DFT results

PdVTe₄ (space group Cm), freestanding sheet, 2-layer slab
functional: r2SCAN+D3(BJ)
remark: doubtful
electron work function: 4.73 eV

PtRh₂Fe(100) surface (space group I-4m2), 7.6 Å thick layer
functional: DFT-PBEsol
surface energy: 2.57 J m-2

VTiZrHfTe₈ (space group Cm)
functional: r2SCAN+rVV10
net spin moment: 0.12 μB/atom

Ru₅CrSi₄ (space group P4/mmm), neutral missing Ru atom (VRu) (site 3 of 3), vs. pure elements, 40 atoms/cell
functional: DFT-r2SCAN
remark: not the ground state
defect formation enthalpy ΔH_f: 2.50 eV

Sc2Ru12P7 (space group P-6), neutral P vacancy (5-fold site), 42-atom cell
functional: HSEsol
DOS near E_F (about ±0.4 eV): 0.396 states/eV per atom

InMg₇ (space group P-6m2)
functional: DFT-r2SCAN
a-axis length: 6.390 Å
c: 5.084 Å

Ag₃BaSb₂(110) surface (space group C2/m), 13.2 Å thick layer
functional: HISS
electron work function: 3.58 eV

CoZnSn, (100) film, about 10 Å thick (on the ordered crystal's own axes), with Mn for the outermost Co
functional: DFT (LDA)
electron work function: 4.43 eV

MgCa₂Ba(110) surface (space group P4/mmm), 11.1 Å thick layer
functional: DFT-HSE06
electron work function: 2.61 eV

TiHfAsP (space group P-3m1)
functional: PET-MAD-S 1.6 (machine-learned potential)
Voigt–Reuss–Hill shear modulus: 82.44 GPa
Young's modulus (Voigt–Reuss–Hill average): 203.9 GPa
elastic constant C11: 211.3 GPa
elastic constant C12: 73.78 GPa
elastic constant C13: 95.61 GPa
elastic constant C33: 211.4 GPa

Co2AlSi (space group P4/mmm), (110) surface, 15.2 Å film
functional: SCAN+rVV10
DOS near E_F (about ±0.2 eV): 0.524 states/eV per atom

orthorhombic calcium zirconium trioxide, Hf on the Ca site (HfCa), 1/8 substitution
functional: DFT-r2SCAN
a-axis length: 5.766 Å
b-axis lattice constant: 8.004 Å
c: 5.555 Å
⟨d⟩ from the doped site to its 8 NNs: 2.365 Å
relative change in mean atomic volume: -0.621 %

Pb6Sn2Te3SSe4 (space group Cm)
functional: DFT-HSE06
calculated electronic band gap: 0.77 eV

FeB-type zirconium monogermanide, Al on the Ge site (AlGe), 1/16 substitution
functional: TM
DOS near E_F (about ±0.4 eV): 0.343 states/eV per atom

TaTlF₆(11-20) surface (space group R-3m), 3.9 Å thick layer
functional: DFT-r2SCAN
calculated lowest direct band-gap energy E_dir: 5.809 eV

Hf₃C₂Sn (space group P6₃/mmc), neutral missing C atom (VC), supercell size: 36 atoms
functional: DFT-r2SCAN
average outward breathing displacement of the defect's nearest neighbours: 0.073 Å
largest atomic shift in the host crystal: 0.087 Å

GaAl6N3P4 (space group R3m), neutral Al vacancy (site 5 of 6), 42-atom cell
functional: DFT-HSE06
calculated energy gap between occupied and unoccupied states: 0.000 eV
maximum local spin moment: 0.190 Bohr magnetons

TiS₅ (space group Cmcm), freestanding sheet, 3-layer slab
functional: r2SCAN+D3(BJ)
mean nearest-neighbor separation: 2.250 Å
vertical distance between the top and bottom atoms: 17.61 Å
mean interlayer spacing ⟨d⟩: 6.408 Å

Al₅GaP₄As₂ (space group P3m1), neutral antisite Ga on the P sublattice (GaP) (site 1 of 4), supercell size: 36 atoms
functional: BEEF-vdW
remark: doubtful: the moment doesn't fit the electron count, so bands are partly filled on this k-mesh
net spin magnetic moment per cell: 1.75 Bohr magnetons
maximum local spin moment: 0.292 Bohr magnetons

LaPt3Al2 (space group P6/mmm)
functional: r2SCAN+SOC
DOS near E_F (about ±0.4 eV): 0.353 states/eV per atom

Pd9CuBi2 (space group P4/mmm), Sb substituting for Bi, 1 in 4
functional: DFT-r2SCAN
DOS near E_F (about ±0.4 eV): 0.628 states/eV per atom

ordered CdSe₀.₈Te₀.₂ (space group I-4), neutral missing Se atom (VSe), vs. pure elements, 30 atoms/cell
functional: SevenNet-0+D3(BJ) (machine-learned potential)
defect formation enthalpy ΔH_f: 2.55 eV

gamma-copper monoiodide (space group F-43m)
functional: DFT-r2SCAN
a-axis length: 6.023 Å
ρ: 5.790 g/cm3
mean nearest-neighbor separation: 2.608 Å
minimum nearest-neighbour distance: 2.608 Å
expt.: a = 6.043 Å (sphalerite, 298 K), density = 5.63 g/cm³ (marshite)

Al₇Ni₅Rh₂ (space group P2/m), neutral antisite Al on the Ni sublattice (AlNi) (site 2 of 3), vs. pure elements, 28 atoms/cell
functional: SOGGA
defect formation enthalpy ΔH_f: 1.57 eV